{"formula": "tetragonal Ga₂InRh₂", "sg": "P4/mbm", "xc": "r²SCAN", "nearest neighbours (Rh–Ga) [Å]": 2.58, "nearest neighbours (Rh–In) [Å]": 2.74}